Within r²SCAN ΔSCF on r²SCAN+rVV10 geometries, a C atom (in a molecule with no bond to the surface; bonded to 3 H and O; 7.3 Å above the adsorbate-free surface's top heavy atom) of intact adsorbed Hf(OMe)4 on Ru(0001) surface with a monolayer of hydrogen adsorbed at fcc hollow sites (at a coverage of 0.99/nm²) (remark: not checked against measurements; the hole is probably overscreened in this small cell; a charge-transfer final state, so the main line may lie higher) is found to have a core-level C 1s binding-energy shift (relative to C bonded to 3 H and O in gaseous Hf(OMe)4, after adding the adsorbate-free surface's work function) of 0.57 eV and a final-state (screening) part of the C 1s shift (relative to C bonded to 3 H and O in gaseous Hf(OMe)4, after adding the adsorbate-free surface's work function) of -0.43 eV.
Within RPBE ΔSCF on r²SCAN+rVV10 geometries, a C atom (in C5H7O; bonded to 2 C and O, and to 2 Ti of the surface) of reacted acetylacetone (enol) (split into C5H7O (on Ti), O (on Ti) and H (on Ti)) on bare Ti(0001) surface (at a coverage of 0.84/nm²) (remark: not checked against measurements; other products may be lower) is found to have a core-level C 1s binding-energy shift (relative to C bonded to O and 2 C in gaseous Hacac, 1.31, 1.38 and 1.49 Å from its heavy neighbours, after adding the adsorbate-free surface's work function) of -2.88 eV.
A C atom (in C3H7O; bonded to H, O and 2 C) of the adsorbed product of the step Ti(OiPr)4 → Ti(OiPr)3* + OiPr* on bare, unpassivated (101) surface of the anatase polymorph of TiO$_{2}$ (at a coverage of 0.86/nm²) was studied in HSE06 ΔSCF on r²SCAN+rVV10 geometries (remark: not checked against measurements; the product may have lower forms), where its core-level C 1s binding-energy shift (relative to C bonded to H, O and 2 C in gaseous Ti(OiPr)4) equals -0.09 eV.
Within r²SCAN ΔSCF on r²SCAN+rVV10 geometries, a C atom (in C9H21O3Ti; bonded to H, O and 2 C; one of 3 alike) of the adsorbed product of the step O-H* + Ti(OiPr)4 → O-Ti(OiPr)3* + iPrOH on hydroxylated m-HfO$_{2}$(-111) with 2.3 terminal OH, 2.3 bridging OH and 2.3 H$_{2}$O per nm² (at a coverage of 0.76/nm²) (remark: not checked against measurements; the product may have lower forms) is found to have a core-level C 1s binding-energy shift (relative to C bonded to H, O and 2 C in gaseous Ti(OiPr)4) of -0.70 eV, an initial-state part of the C 1s shift (relative to C bonded to H, O and 2 C in gaseous Ti(OiPr)4) of 0.30 eV and a final-state (screening) part of the C 1s shift (relative to C bonded to H, O and 2 C in gaseous Ti(OiPr)4) of -1.00 eV.